Task: estimate the rev-vdW-DF2 result for a single Y atom adsorbed on clean RuAl(110).
Answer: adatom–Ru bond length (shortest) at the most stable site 2.59 angstrom, z_ad − z_top(clean) at the lowest-energy site 2.10 angstrom, Bader charge in the ground-state adsorption site 1.17 e and adatom local spin magnetic moment, magnitude, by Hirshfeld analysis at the energetically most favourable site 0.00 μ_B